According to r2SCAN+U, the (111) surface of Y2MgVO6 (P21/c) (ending in 3 O over O) has a filled surface states above valence top of 0.26 eV and a tensile surface stress averaged over directions of 0.7 N/m. At the r2SCAN meta-GGA level, the (011) facet of triclinic Ba2P2TeO9 (P-1, triclinic) (outermost layer O, subsurface O and Te) shows a filled surface states above valence top of 0.16 eV, an empty surface states below conduction bottom of 0.21 eV and a tensile surface stress averaged over directions of 0.3 N/m. According to r2SCAN meta-GGA, the (10-10) surface of La3CoGaS7 (P63) (ending in S over S and La) has a filled surface states above valence top of 0.13 eV, an empty surface states below conduction bottom of 0.13 eV and a tensile surface stress averaged over directions of 1.3 N/m. At the r2SCAN meta-GGA level, the (110) facet of monoclinic LiGeTaO5 (C2/c, monoclinic) (outermost layer Ge, subsurface LiO2) shows a filled surface states above valence top of 0.37 eV, an empty surface states below conduction bottom of 0.51 eV and a tensile surface stress averaged over directions of -0.8 N/m. According to r2SCAN meta-GGA, the (102) facet of orthorhombic CuTaS3 (Pnma, orthorhombic) (outermost layer S, subsurface S) has a filled surface states above valence top of 0.27 eV, an empty surface states below conduction bottom of 0.24 eV and a tensile surface stress averaged over directions of 0.2 N/m. According to r2SCAN meta-GGA, the (101) facet of orthorhombic cesium tungstate (Cs2WO4) (Pnma, orthorhombic) (outermost layer 2 O, subsurface Cs) has a filled surface states above valence top of 0.54 eV, an empty surface states below conduction bottom of 0.30 eV and a tensile surface stress averaged over directions of 0.0 N/m. According to r2SCAN+U, the (001) facet of monoclinic Mn2Si(P2O7)2 (C2/c, monoclinic) (outermost layer O, subsurface O and P) has a filled surface states above valence top of 1.04 eV and a tensile surface stress averaged over directions of -1.7 N/m. According to r2SCAN meta-GGA, the (10-10) surface of K4P2O7 (P63/mmc) (ending in 2 K (out of K2P2O) over 2 O, P2O (out of K2P2O) and 4 O) has a filled surface states above valence top of 0.23 eV and a tensile surface stress averaged over directions of 0.8 N/m.